Calculated properties

With PBE, we obtain for the (010) surface plane of MgO$_{3}$Zn$_{2}$ (space group Imm2, no. 44) (d$_{slab}$ = 9.8 Å) an E$_{surf}$ of 0.9 J/m2. Calculations on the (010) surface of In3Al2GaP3As3 (space group Cm) (6.1 Å film) with PBEsol yield a valence band maximum below the vacuum level of 5.2 eV. With PBE+D3(BJ), we obtain for Sn2NBr (space group Pmn21) a volume of 23 Å^3/atom. With PBE, we obtain for GeNiPt$_{3}$Si$_{3}$ (space group Pm, no. 6) an electronic DOS in a window of about ±0.4 eV centered on the Fermi energy of 0.300 states/eV per atom and a mixing enthalpy with respect to Pm Pt$_{4}$GeSi$_{3}$ and Pm Ni$_{4}$GeSi$_{3}$ of 4.680 meV per atom. Calculations on the (110) surface plane of CuPt$_{3}$ (space group Pmmm, no. 47) (d$_{slab}$ = 9.0 Å) with WC yield a work function φ of 5.7 eV. Calculations on the (100) surface plane of NbO$_{4}$Ti (space group I$\bar{4}$m2, no. 119) (d$_{slab}$ = 3.9 Å) with r2SCAN+rVV10 yield a work function φ of 3.8 eV. Calculations on Ta2NbN3 (space group P-62c) with PET-MAD-S 1.6 (machine-learned potential) yield a VRH shear modulus G of 169.4 GPa, a VRH-averaged elastic modulus E of 420.4 GPa, an elastic stiffness coefficient c$_{11}$ of 475.5 GPa, an elastic stiffness coefficient c$_{12}$ of 207.8 GPa, an elastic stiffness coefficient c$_{13}$ of 117.1 GPa and an elastic stiffness coefficient c$_{33}$ of 602.6 GPa. With LDA, we obtain for MoS$_{2}$Se$_{2}$Ta (space group P$\bar{6}$m2, no. 187) an electronic DOS in a window of about ±0.4 eV centered on the Fermi energy of 0.450 states/eV per atom. Calculations on gallium at the calcium position ($\mathrm{Ga_{Ca}}$) in Ca$_{4}$O$_{5}$Zn (space group I4/m, no. 87) (Ga doping level: 25%) with LAK yield a calculated maximum bandgap in the neighbourhood of the Fermi energy of 1.415 eV and a calculated gap between the highest occupied and lowest unoccupied levels of 0.000 eV. With SevenNet-l3i5 (machine-learned potential), we obtain for the (001) surface of rock-salt KCl (space group Fm-3m) (9.3 Å film) an E$_{surf}$ of 0.1 J/m2. When it is measured, the surface energy is 0.11 J/m² ((001) face, extrapolated to 0 K, cleavage or contact angle). Calculations on HfN$_{3}$Zr$_{2}$ (space group P$\bar{3}$m1, no. 164) with r2SCAN+rVV10 yield an electronic DOS in a window of about ±0.4 eV centered on the Fermi energy of 0.253 states/eV per atom. With LDA, we obtain for the (0001) surface plane of D019 Ni$_{3}$Sn (d$_{slab}$ = 4.2 Å) (remark: doubtful: it includes the strain energy of another functional's geometry) an E$_{surf}$ of 2.0 J/m2.